Calculated properties

tetragonal K2TeCl4Br2 in I4/mmm by r²SCAN -> mean electron mass 0.51 m_e
orthorhombic Cs2Na2HfTe4 in C222 by MN15-L (remark: doubtful) -> mean electron mass 1.31 m_e
Na2PtO3 in C2/m by r²SCAN -> mean electron mass 1.24 m_e
cubic double perovskite ScPb2TaO6, under an applied pressure of 3 GPa by AM05 -> mean electron mass 0.27 m_e